Relaxed structures from a DFT study of one Cd atom on free-standing pristine monolayer 1T-PtS2

They can include metastable forms and reference structures, such as a clean host or a free molecule. Learned potentials proposed many of the starting structures, and made any amorphous part.

A slab (CdPt16S32), relaxed in r2SCAN+rVV10:
49
Lattice="14.0943 0 0 -7.0471 12.206 0 0 0 16" pbc="T T F"
S 4.442 2.567 5.718
S 7.886 2.567 5.719
S 6.164 5.55 5.718
S 0.854 2.535 5.776
S 11.474 2.535 5.776
S -0.883 5.598 5.766
S 2.635 5.599 5.757
S 9.694 5.599 5.758
S -2.643 8.646 5.766
S 0.877 8.646 5.765
S 4.398 8.673 5.775
S 7.931 8.673 5.776
S -4.427 11.682 5.776
S -0.883 11.692 5.758
S 2.661 11.682 5.776
S 6.164 11.699 5.813
Pt 2.65 1.532 6.983
Pt 6.164 1.528 6.995
Pt 9.679 1.532 6.983
Pt -2.644 4.579 7.013
Pt 0.879 4.579 7.012
Pt 4.404 4.578 6.994
Pt 7.925 4.578 6.994
Pt -4.406 7.63 7.013
Pt -0.883 7.63 7.015
Pt 2.641 7.63 7.012
Pt 6.164 7.62 6.983
Pt -2.644 10.681 7.013
Pt 0.879 10.681 7.012
Pt -0.883 1.528 7.057
Pt -6.167 10.681 7.057
Pt 4.401 10.681 7.056
S 4.405 0.521 8.241
S 7.924 0.521 8.241
S 2.651 3.558 8.241
S 6.164 3.561 8.239
S 9.678 3.558 8.241
S 4.411 6.606 8.24
S 7.918 6.606 8.241
S 0.905 0.524 8.305
S 11.424 0.525 8.305
S -0.883 3.575 8.278
S -2.648 6.611 8.259
S 0.883 6.611 8.259
S 6.164 9.634 8.305
S -4.395 9.658 8.278
S -0.883 9.669 8.259
S 2.629 9.658 8.278
Cd 6.164 11.7 10.282

A slab (CdPt16S32), relaxed in r2SCAN+rVV10:
49
Lattice="14.0943 0 0 -7.0471 12.206 0 0 0 16" pbc="T T F"
S 0.875 2.542 5.619
S 4.409 2.544 5.597
S 7.92 2.544 5.597
S 11.454 2.542 5.618
S -0.882 5.591 5.616
S 2.644 5.601 5.598
S 6.165 5.596 5.594
S 9.684 5.601 5.597
S -2.642 8.649 5.609
S 0.877 8.649 5.609
S 4.4 8.643 5.598
S 7.929 8.641 5.596
S -4.41 11.702 5.616
S -0.883 11.696 5.609
S 2.645 11.701 5.616
S 6.164 11.704 5.618
Pt 4.401 4.578 6.846
Pt 7.928 4.578 6.846
Pt 6.164 7.632 6.846
Pt -0.882 1.527 6.867
Pt 2.647 1.534 6.859
Pt 6.165 1.527 6.853
Pt 9.683 1.534 6.859
Pt 0.888 4.58 6.86
Pt 11.441 4.58 6.858
Pt -4.406 7.63 6.852
Pt -0.883 7.63 6.859
Pt 2.641 7.63 6.853
Pt -2.645 10.682 6.859
Pt 0.879 10.682 6.86
Pt 4.406 10.674 6.86
Pt 7.924 10.673 6.858
S 0.885 0.506 8.124
S 4.407 0.513 8.105
S 7.922 0.513 8.105
S 11.444 0.507 8.124
S -0.883 3.569 8.124
S 2.65 3.567 8.105
S 6.164 3.565 8.094
S 9.679 3.567 8.104
S -2.649 6.615 8.105
S 0.884 6.616 8.105
S 4.405 6.611 8.094
S 7.924 6.611 8.093
S -4.407 9.659 8.104
S -0.883 9.665 8.106
S 2.641 9.659 8.105
S 6.165 9.654 8.104
Cd -0.875 1.53 10.406

A slab (CdPt16S32), relaxed in r2SCAN+rVV10:
49
Lattice="14.0943 0 0 -7.0471 12.206 0 0 0 16" pbc="T T F"
S 7.967 2.568 5.723
S 11.409 2.568 5.723
S 9.688 5.549 5.723
S 0.904 2.534 5.781
S 4.378 2.535 5.781
S -0.877 5.599 5.763
S 2.641 5.598 5.771
S 6.159 5.599 5.763
S 0.881 8.646 5.771
S 4.401 8.646 5.771
S -2.64 8.674 5.782
S 7.922 8.674 5.782
S -4.406 11.699 5.82
S -0.904 11.682 5.782
S 2.641 11.693 5.763
S 6.185 11.682 5.782
Pt 6.173 1.532 6.988
Pt 9.688 1.528 7
Pt 13.202 1.532 6.988
Pt 0.879 4.579 7.017
Pt 4.403 4.579 7.018
Pt 7.927 4.578 7
Pt 11.448 4.578 7
Pt -0.883 7.63 7.018
Pt 2.641 7.63 7.021
Pt 6.164 7.63 7.018
Pt 9.688 7.619 6.988
Pt 0.879 10.681 7.018
Pt 4.402 10.681 7.018
Pt 2.641 1.528 7.063
Pt -2.643 10.681 7.063
Pt 7.925 10.681 7.063
S 7.928 0.521 8.246
S 11.448 0.521 8.246
S -0.893 3.558 8.246
S 6.175 3.558 8.246
S 9.688 3.561 8.244
S -2.653 6.605 8.246
S 7.935 6.605 8.246
S 0.853 0.525 8.312
S 4.428 0.525 8.312
S 2.641 3.575 8.284
S 0.875 6.611 8.265
S 4.406 6.611 8.265
S -4.406 9.634 8.312
S -0.871 9.657 8.284
S 2.641 9.669 8.265
S 6.152 9.658 8.284
Cd -4.407 11.699 10.277

A slab (CdPt16S32), relaxed in r2SCAN+rVV10:
49
Lattice="14.0943 0 0 -7.0471 12.206 0 0 0 16" pbc="T T F"
S 0.533 2.53 6.54
S 4.745 2.528 6.546
Pt 2.639 1.778 6.613
S 2.64 5.547 6.635
S -0.902 5.56 6.632
S 6.184 5.56 6.631
S -2.666 8.707 6.636
S 7.949 8.708 6.636
S -4.405 11.728 6.617
S 7.957 2.532 6.715
S 11.418 2.532 6.714
S 9.687 5.609 6.669
S 0.887 8.642 6.653
S 4.395 8.642 6.653
S -0.839 11.712 6.725
S 2.641 11.688 6.735
S 6.121 11.712 6.725
Pt 0.862 4.545 7.901
Pt 4.419 4.543 7.899
Pt 7.94 4.586 7.927
Pt 11.435 4.586 7.927
Pt -0.895 7.627 7.867
Pt 2.641 7.594 7.89
Pt 6.177 7.627 7.866
Pt -4.407 7.664 7.899
Pt -6.174 10.731 7.936
Pt -2.638 10.73 7.935
Pt 6.261 1.508 8.015
Pt 9.688 1.506 7.992
Pt 13.114 1.509 8.014
Pt 0.891 10.647 7.963
Pt 4.391 10.648 7.963
S -2.649 6.638 9.138
S 0.851 6.593 9.113
S 4.431 6.592 9.111
S 7.93 6.639 9.138
S -0.903 3.578 9.198
S 6.184 3.578 9.198
S 9.688 3.575 9.204
S -0.893 9.612 9.157
S 2.641 9.594 9.186
S 6.175 9.612 9.156
S -4.406 9.705 9.155
S 7.975 0.453 9.268
S 11.402 0.453 9.267
Cd 2.641 1.51 9.37
S 2.641 3.969 9.39
S 0.504 0.318 9.459
S 4.777 0.317 9.46

A slab (CdPt16S32), relaxed in r2SCAN+rVV10:
49
Lattice="14.0943 0 0 -7.0471 12.206 0 0 0 16" pbc="T T F"
S 2.646 0.946 5.565
Cd -4.406 11.557 7.387
Pt 2.641 2.149 7.491
S 0.419 2.644 7.481
S 4.863 2.644 7.481
S 2.641 5.592 7.656
S 7.98 2.504 7.85
S 11.396 2.504 7.85
S -0.979 5.629 7.795
S 6.261 5.629 7.795
S 0.859 8.611 7.814
S 4.424 8.611 7.814
S 9.688 5.596 7.879
S -2.678 8.64 7.917
S 7.96 8.64 7.917
S -0.91 11.623 7.86
S 6.193 11.622 7.86
S 2.641 11.657 7.865
Pt 0.818 4.532 8.87
Pt 4.464 4.532 8.87
Pt 2.641 7.568 9.01
Pt 6.18 1.479 9.057
Pt 9.688 1.471 9.137
Pt 13.196 1.479 9.057
Pt 7.941 4.548 9.094
Pt 11.436 4.549 9.094
Pt -0.883 7.593 9.101
Pt 6.165 7.593 9.101
Pt 0.874 10.623 9.097
Pt 4.408 10.623 9.097
Pt 9.688 7.606 9.171
Pt -2.634 10.642 9.212
Pt 7.916 10.642 9.213
S 2.641 3.196 9.655
S 0.925 6.494 10.243
S 4.358 6.494 10.243
S 0.773 0.444 10.329
S 4.509 0.443 10.329
S -0.847 3.534 10.252
S 6.13 3.534 10.252
S 2.641 9.579 10.328
S 7.906 0.439 10.374
S 11.471 0.439 10.374
S 9.688 3.514 10.367
S -2.627 6.568 10.377
S 7.91 6.568 10.377
S -0.804 9.586 10.399
S 6.086 9.586 10.399
S -4.406 9.652 10.435

A slab (CdPt16S32), relaxed in r2SCAN+rVV10:
49
Lattice="14.0943 0 0 -7.0471 12.206 0 0 0 16" pbc="T T F"
Cd -4.407 9.664 5.719
S 7.922 2.546 7.74
S 11.453 2.546 7.74
S 9.688 5.582 7.722
S -2.618 8.632 7.694
S 7.9 8.632 7.694
S -4.406 11.728 7.694
S -0.871 11.705 7.721
S 2.641 11.694 7.74
S 6.152 11.705 7.721
S 0.887 2.551 7.759
S 4.394 2.551 7.759
S -0.872 5.599 7.759
S 2.641 5.595 7.761
S 6.154 5.599 7.759
S 0.881 8.636 7.759
S 4.4 8.636 7.759
Pt 9.688 7.629 8.942
Pt -2.643 10.682 8.942
Pt 7.925 10.682 8.942
Pt 2.641 1.537 9.016
Pt 6.164 1.527 8.987
Pt 9.688 1.527 8.984
Pt 13.211 1.527 8.987
Pt 0.88 4.579 9.005
Pt 4.401 4.579 9.005
Pt 7.926 4.578 8.987
Pt 11.45 4.578 8.987
Pt -0.874 7.625 9.017
Pt 2.641 7.628 9.005
Pt 6.155 7.625 9.016
Pt 0.879 10.681 8.987
Pt 4.402 10.681 8.987
S 0.875 0.483 10.223
S 4.407 0.483 10.223
S 7.928 0.511 10.233
S 11.448 0.511 10.234
S -0.889 3.558 10.242
S 6.17 3.558 10.242
S 9.688 3.559 10.234
S -2.669 6.622 10.224
S 7.951 6.622 10.224
S -4.406 9.664 10.186
S -0.903 9.681 10.224
S 2.641 9.671 10.242
S 6.185 9.681 10.223
S 2.641 3.607 10.281
S 0.918 6.59 10.281
S 4.363 6.59 10.281

A slab (CdPt16S32), relaxed in r2SCAN+rVV10:
49
Lattice="14.0943 0 0 -7.0471 12.206 0 0 0 16" pbc="T T F"
S 7.739 8.351 6.538
S 11.492 2.495 6.636
S 9.648 5.596 6.629
S -2.686 8.673 6.634
Pt -5.954 10.551 6.616
S -0.905 11.733 6.631
S 2.705 11.688 6.634
S 6.191 11.687 6.617
S -4.252 12.001 6.551
S 7.938 2.537 6.667
S 0.913 2.575 6.726
S 4.406 2.576 6.714
S -0.883 5.605 6.651
S 2.632 5.601 6.734
S 6.138 5.574 6.713
S 0.871 8.643 6.651
S 4.393 8.603 6.723
Pt -0.838 1.509 7.937
Pt 6.178 1.536 7.926
Pt 9.718 1.51 7.897
Pt 7.926 4.562 7.925
Pt 11.441 4.569 7.865
Pt -0.913 7.648 7.889
Pt 9.65 7.632 7.899
Pt -2.666 10.714 7.901
Pt 0.883 10.694 7.865
Pt 4.443 10.652 7.935
Pt 2.672 1.621 8.016
Pt 0.856 4.606 7.962
Pt 4.384 4.589 7.991
Pt 2.606 7.637 7.962
Pt 6.1 7.554 8.013
S 7.951 0.501 9.136
S 9.708 3.545 9.136
S -2.677 6.599 9.111
S -0.885 9.699 9.112
S 4.428 0.52 9.199
S 11.484 0.49 9.155
S -0.933 3.581 9.157
S 6.177 3.554 9.202
S 0.819 6.649 9.185
S 7.931 6.586 9.196
S 2.602 9.7 9.155
S 2.615 3.633 9.268
S 4.329 6.6 9.266
S -4.054 9.46 9.389
Cd 7.91 10.691 9.374
S 0.899 0.932 9.462
S 5.81 9.435 9.459

A slab (CdPt16S32), relaxed in r2SCAN+rVV10:
49
Lattice="14.0943 0 0 -7.0471 12.206 0 0 0 16" pbc="T T F"
S 11.094 2.773 6.54
S 6.186 11.276 6.541
Cd 13.195 1.518 6.627
S 1.232 2.747 6.613
S 9.613 5.61 6.736
S 7.901 8.576 6.736
S 7.884 2.51 6.847
S -0.878 5.623 6.805
S 6.103 5.56 6.818
S 4.352 8.629 6.847
S -2.632 8.654 6.8
S -4.38 11.689 6.806
S 2.675 11.718 6.847
S 4.399 2.509 6.893
S 2.609 5.61 6.892
S 0.899 8.663 6.867
S -0.859 11.708 6.867
Pt 7.89 4.572 8.041
Pt 11.384 4.654 7.987
Pt 6.14 7.603 8.041
Pt 9.67 7.619 8.012
Pt 7.959 10.587 7.988
Pt 2.619 1.494 8.103
Pt 6.168 1.515 8.138
Pt 9.727 1.557 8.065
Pt 0.84 4.576 8.102
Pt 4.372 4.561 8.114
Pt -0.884 7.646 8.077
Pt 2.632 7.639 8.138
Pt -2.631 10.673 8.078
Pt 0.909 10.699 8.106
Pt 4.448 10.701 8.066
S 9.678 3.606 9.277
S -2.67 6.633 9.289
S 7.917 6.607 9.269
S -4.401 9.631 9.29
S 6.198 9.634 9.278
S -0.871 9.671 9.336
S 4.381 0.475 9.373
S 7.991 0.521 9.367
S 11.477 0.526 9.381
Pt -0.662 1.651 9.383
S 2.597 3.537 9.369
S 6.156 3.566 9.352
S 0.838 6.611 9.372
S 4.402 6.604 9.352
S 2.683 9.715 9.367
S 1.04 0.201 9.46
S -1.069 3.85 9.454
